Simulation summary

r2SCAN+rVV10 predicts that a C atom (in CH3; bonded to 3 H, and to Ta of the surface) of reacted CH3F (split into CH3 (on Ta) and F (on Ta)) on adsorbate-free cubic-phase TaN(100) with structural distortion (coverage 0.65 per nm²) (remark: the thin slab distorts; the surface is metastable, as it has a lower form; other products may be lower) has a shortest bond length C-H of 1.09 Å, a longest bond length C-H of 1.10 Å, a bond length C-Ta (to the surface) of 2.19 Å and a height above the adsorbate-free surface's top heavy atom of 1.7 Å. rev-vdW-DF2 predicts that the band of the Si-O stretch of O bonded to Al and Si (mixed with the Al-O stretch of O bonded to Al and Si; one mode per cell) at the reacting site after the step O-SiMe3* + AlMe3 → O-AlMe2* + SiMe4 (earlier: SiMe3(NMe2) binds at O-H and loses NMe2 as HNMe2) on α-cristobalite SiO2(101) with a single-silanol density of 4.9 nm⁻² (1.6 nm² cell) (remark: the product may have lower forms) has a mean length of the stretching bonds of 1.600 Å. HSE06 + one-dimensional multiphonon theory gives Al-site C in AlN (aluminium nitride) (net spin 0 μB at charge +1 and 1 μB at charge 0) (remark: one vibration describes it poorly; from an extrapolated curve; near or past the s-wave limit, so it only shows fast capture; such values missed their lab check badly, and real capture can be far faster) a direct multiphonon capture cross-section at 300 K (electron capture at charge +1) of 6.7e-14 cm², a direct multiphonon capture cross-section at 150 K (electron capture at charge +1) of 4.9e-14 cm², a direct multiphonon capture cross-section at 450 K (electron capture at charge +1) of 1.1e-13 cm², a direct multiphonon capture coefficient at 300 K (electron capture at charge +1) of 1.4e-06 cm³/s and an activation energy of the capture cross-section near 300 K (electron capture at charge +1) of 0.03 eV. r²SCAN gives rock salt GaN with Li on 12.5% of the cation sites and Ti on 25% of the cation sites (stress-free, one quasi-random Ga30Ti12Li6N48 cell) (remark: not checked against measurements) a lattice constant a of 4.237 Å. r²SCAN predicts that a Zn atom (bonded to 4 O; 2.95 Å from the defect) at interstitial H (charge -1; as a hydroxyl; nearest metals In at 2.6 Å, In at 2.6 Å, In at 2.8 Å, In at 2.9 Å and Zn at 2.9 Å) in amorphous mixed oxide of indium, gallium and zinc in the atomic proportions 10:1:1 (remark: such values missed their lab check; a learned potential made the glass; metals trap two of the electrons, and in HSE06 such forms are almost never as stable as charge +1; includes a lasting rearrangement of the glass) has a quadrupole coupling C_Q of ⁶⁷Zn of 29.0 MHz and a field-gradient asymmetry η of 0.29. rev-vdW-DF2//r2SCAN+rVV10 predicts that a neutral P atom on N's site in clean Al-adatom AlN(000-1)-(2×2) surface (1.00 nm² cell) (remark: r2SCAN+rVV10 missed its lab check) has a segregation energy from the fifth atomic layer to the top atomic layer (a site that bears an adatom) (negative if favourable) of -2.43 eV, a segregation energy from the fifth atomic layer to the top atomic layer (a threefold site) (negative if favourable) of -1.83 eV and a segregation energy from the fifth atomic layer to the third atomic layer (negative if favourable) of -1.52 eV. ωB97X-D3(BJ) gives gaseous Zr(NMe2)3(SMe)⁺ (doublet, cation of: tris(dimethylamido)(methanethiolato)zirconium) a zero-point energy of 7.763 eV. PBEsol (partly with r2SCAN force constants) + T-matrix and Boltzmann transport predicts that substitutional Ir in C (carbon) in Fd-3m, no. 227 (charge -1, no free-carrier scattering, 1e20 defects/cm³) (remark: the same calculation in r2SCAN missed its lab check on dopants that give free carriers; from a small supercell, whose images affect the defect strongly; the force constants are rough) has a mean phonon-defect scattering rate from the force-constant change alone (4 THz) of 1.9 ns⁻¹, a mean phonon-defect scattering rate from the force-constant change alone (6 THz) of 12 ns⁻¹, a mean phonon-defect scattering rate from the force-constant change alone (8 THz) of 61 ns⁻¹, a mean phonon-defect scattering rate from the force-constant change alone (12 THz) of 270 ns⁻¹, a mean phonon-defect scattering rate from the force-constant change alone (16 THz) of 180 ns⁻¹ and a mean phonon-defect scattering rate from the force-constant change alone (24 THz) of 100 ns⁻¹. PBE0-D3(BJ)//ωB97X-D3(BJ) gives gaseous Sn(Me-amd)2 (name: bis(N,N'-dimethylacetamidinato)tin) (remark: not checked against measurements) a vertical ionization energy of 6.91 eV and an adiabatic ionization energy of 6.50 eV. r²SCAN gives N at the Σ7 symmetric tilt grain boundary of bcc W with boundary plane (321) and tilt axis [-111] (one solute atom per 0.94 nm²) (remark: not checked against measurements) a free-surface segregation energy from an interstitial site in bulk W (negative if bound) (solute at its most stable site on either fracture surface) of -3.52 eV. r2SCAN+rVV10 predicts that an F atom (bonded to Xe, and to Ti of the surface) of intact adsorbed XeF2 on hydroxyl-covered anatase TiO2(001) with a terminal OH density of 4.7 × 10¹⁴ cm⁻² (coverage 0.78 per nm²) (remark: the real surface's full reconstruction is left out; at best metastable, as a reacted form is lower) has a bond length F-Xe of 2.02 Å, a bond length F-Ti (to the surface) of 2.48 Å and a height above the adsorbate-free surface's top heavy atom of 0.7 Å. B2GP-PLYP-D3(BJ)//ωB97X-D3(BJ) predicts that the gas-phase dissociative electron attachment e⁻ + Te(NH2)(NEt2) → Te(NH2)⁻ + NEt2 (remark: not checked against measurements) has a thermochemical threshold energy at 0 K of 0.33 eV. HSE06 on r2SCAN geometries gives an O atom (bonded to 2 In and 1 Ga; 3.33 Å from the defect) at interstitial H (charge -1; as H on metal; nearest metals In at 1.8 Å, Ga at 2.4 Å, Ga at 2.9 Å, In at 2.9 Å and Zn at 3.0 Å) in amorphous mixed oxide of indium, gallium and zinc in the atomic proportions 3:2:1 (remark: such values missed their lab check; a learned potential made the glass; usually not the lowest form at this charge) a quadrupole coupling C_Q of ¹⁷O of -4.14 MHz. r2SCAN molecular dynamics gives a recoiling Ga atom in GaP (gallium monophosphide) in F-43m, no. 216 (bonded to 4 P, 144-atom cell at 0 K, kicked about 3° off [100], 53° from pointing at a bonded neighbour, on a line that passes 1.8 Å from the P atom 4.2 Å ahead, one trajectory after a recoil of 18.8 eV) a time of the highest potential energy of 205.3 fs, a distance of the struck atom from its site (at the highest potential energy) of 3.47 Å, a closest Ga-Ga approach in the cell of 1.95 Å, a closest Ga-P approach in the cell of 2.00 Å and a closest P-P approach in the cell of 2.43 Å. ωB97X-D3(BJ) predicts that the gas-phase oxidative addition MoCp2 + N2H4 → Mo(NH2)2Cp2 has a N-N distance (broken bond, in the product) of 2.56 Å, a N-N Mayer bond order (broken bond, in the product) of 0.00, a Mo-N distance (new bond in the product) of 2.07 Å, a Mo-N Mayer bond order (new bond in the product) of 1.00 and a Hirshfeld charge on the Mo in the product of 0.58 e. rev-vdW-DF2 gives the reaction AlH(N(CH3)2)2* → Al(N(CH3)2)2* + H* on Al/Cu-terminated θ-CuAl2(101) (remark: this method puts whole depositions too far uphill) a reaction energy (each species adsorbed separately) of 0.18 eV. r²SCAN gives an O atom (bonded to 1 Ga and 2 Zn; 3.82 Å from the defect) at interstitial H (charge -1; as a hydroxyl; nearest metals Zn at 2.6 Å, Zn at 2.7 Å, In at 3.0 Å, Ga at 3.5 Å and In at 3.8 Å) in amorphous InGaZnO4 of low density (4.75 g/cm³) (remark: not checked against measurements; a learned potential made the glass; the structure isn't a minimum in HSE06; metals trap two of the electrons, and in HSE06 such forms are almost never as stable as charge +1; includes a lasting rearrangement of the glass; without the cell's charged background, about 0.2 eV higher per unit of positive charge; with the core hole its sign may differ) an initial-state O 1s binding-energy shift (relative to its element's mean in the defect-free film) of -0.33 eV and an initial-state O 1s binding-energy shift (relative to the same atom without the defect) of -0.14 eV. r2SCAN on HSE06 geometries gives the complex formed by Hf-site W and Hf-site La in HfZrO4 (hafnium zirconate) in Pc, no. 7 (polar orthorhombic phase, Hf and Zr in alternate (001) planes, charge -1, spin 1, about C1 symmetry, nucleus: Zr with 7 O at 2.01 to 2.34 Å, 3.44 Å from the atom with the most spin) (remark: hardly checked against measurements for such a metal; the isotropic part is numerically unsure by about 3 MHz; the isotropic part lacks core polarization; in a test radical the isotropic part was over 25% off the all-electron value) an isotropic ⁹¹Zr hyperfine coupling a of -3.97 MHz. GGA-PBEsol gives monoclinic (P21/c) ZrO2 with Si on 3.12% of the cation sites and Ti on 3.12% of the cation sites (stress-free, one quasi-random Zr30SiTiO64 cell) (remark: not checked against measurements) a shortest edge of the pseudocubic cell of 5.135 Å, a middle edge of the pseudocubic cell of 5.171 Å and a longest edge of the pseudocubic cell of 5.314 Å. HSE06 ΔSCF on r2SCAN+rVV10 geometries gives a surface O atom (bonded to Si, and to Zr of the adsorbate; accepting an H bond from N; 0.1 Å above the adsorbate-free surface's top heavy atom) beside reacted Zr(NEtMe)4 (turned into C12H33N4Zr (with H from the slab, on O)) on (0001) face of beta-Si3N4 bearing 6.0 OH and 6.0 NH species per square nanometre (coverage 0.67 per nm²) (remark: its lab check passed, but had no case like this; the surface is metastable, as it has a lower form; other products may be lower) a core-level O 1s binding energy (from the vacuum level of the adsorbate-free surface, calibrated to one measured line) of 535.52 eV. r²SCAN predicts that Ni migration by the vacancy mechanism in MoP in P-6m2 (on P's site, paired with a vacancy of P) (remark: not checked against measurements) has a solute-vacancy binding energy (positive if they attract) of -0.01 eV. r2SCAN molecular dynamics gives the recoil ejection of HfF from the surface of hydroxylated monoclinic HfO2(001), with 7.6 bridging OH per nm², then modified (added HF: 5.7 per nm²) (kick along the outward normal to the group HfF as a whole, which has 5 Hf-O and 1 Hf-F bonds to the surface and whose Hf lies 1.93 Å below the highest atom, 1.06 nm² cell at 0 K, one trajectory after a recoil of 13.02 eV) (remark: may be off, as the trajectory didn't conserve energy well) a gain in potential energy (at 200.8 fs) of 9.48 eV, a gain in potential energy (at 263.8 fs) of 9.59 eV, a gain in potential energy (at 347.6 fs) of 8.79 eV, a gain in potential energy (at 435.7 fs) of 9.59 eV and a gain in potential energy (at 515.44 fs) of 9.97 eV. LC-ωPBE-D3(BJ)/SMD//B3LYP-D4 predicts that the cleavage of the Ga–P bond by H3PO4 in water for the Ga(OH)2(H2O)-PH2 cluster model of GaP (2 further explicit waters, etchant at 1 mol/L, a path on which the metal first binds the new group) (remark: this method missed its lab check; in ωB97M-V/SMD it lies below a neighboring minimum, so is no barrier from that side; includes the metal's uptake of water; the metal may hold too few waters) has a Gibbs energy of the third transition state relative to the separated reactants (Ga-P breaks, 25 °C) of -27.6 kJ/mol. DD-r2SCAN gives Ge-site Ag in rutile germanium(IV) oxide (net spin 1 μB at charge 0 and 2 μB at charge -1) (remark: such values missed their lab check) a vertical emission energy if radiative (electron capture at charge 0) of 2.20 eV, a vertical photoionization energy (electron release from charge -1) of 4.12 eV, a vertical emission energy if radiative (hole capture at charge -1) of 0.88 eV and a vertical photoionization energy (hole release from charge 0) of 2.80 eV.